First-principles data

formula	space group	system	theory	remark	electron effective mass m* [m_e]	observed
strontium bismuth niobium oxide (Sr2BiNbO6)	Pmm2, no. 25	-	DFT (PBE)	-	1.81	-
P-AuBr	-	-	PBE+D3	-	0.69	-
CdSnSiGeO7	P1, no. 1	under uniaxial strain of -1.2% in the [010] direction	mBJ	-	0.40	-
wurtzite AlN	-	-	mBJ	-	0.34	-
BAs	P-6m2, no. 187	-	GFN1-xTB (tight binding)	doubtful	0.74	-
Na3SbSeS3	R3m	-2.25% biaxial strain in the (0001) plane	mBJ	-	1.24	-
zirconium tin carbide (ZrSn3C4)	P-43m, no. 215	under uniaxial strain of +1.5% in the [001] direction	DFT (r2SCAN)	-	0.40	-
tin zinc oxide (Sn5ZnO6)	Pmm2, no. 25	uniaxially strained by +2% along [010], zero transverse strain	r2SCAN+D3(BJ)	-	0.43	-
GeSiO4	Cc	+1.6% biaxial strain in the (001) plane, other dimensions held	DFT (PBE)	-	0.57	-
In2SeS	Pmn21, no. 31	-	DFT (LDA)	-	0.31	-
Mg7PbSe6Te2	Amm2	+1.2% uniaxial strain along [001]	DFT (PBEsol)	-	0.56	-
Se3Cl2	P21/c	+1.2% uniaxial strain along [100]	DFT (LDA)	doubtful	1.03	-
titanium oxide (TiO2)	P6422, no. 181	-	DFT (PBEsol)	-	1.16	TiO2 (anatase, I41/amd): electron mass 1 m_e (single crystal)
K3NaTe2O6	P-3, no. 147	-	DFT (PBEsol)	-	1.17	-
silver copper iodide (AgCu5I6)	Pm, no. 6	under uniaxial strain of +0.75% in the [010] direction	DFT (PBE)	-	0.15	-
LiNbO2	P63/mmc	+2% biaxial strain in the (11-20) plane	AM05	-	1.35	-
Mn2PBr	R-3m	-	DFT (PBE)	-	0.69	-
Rb2CdSeSO6	R-3m, no. 166	R-3m chemical order, 100% hetero-pairs	DFT (LDA)	-	0.64	-
MgGeO2	P4mm, no. 99	-	rev-vdW-DF2	-	0.60	-
B1 CaS	-	under biaxial strain of +1.5% in the (001) plane, other dimensions fixed	PBE+D3	doubtful	0.43	-
Ge3SiO8	P2, no. 3	-0.5% biaxial strain parallel to (001)	DFT (r2SCAN)	-	0.29	-
Na3AsS3	R3c	-	DFT (PBEsol)	-	1.05	-
magnesium zirconium nitride (Mg4ZrN4)	P-43m, no. 215	under biaxial strain of +1.5% in the (001) plane, other dimensions fixed	optB88-vdW	-	0.35	-
indium gallium aluminum nitride (In2Ga3Al3N8)	Pm, no. 6	-	DFT (PBEsol)	-	0.18	-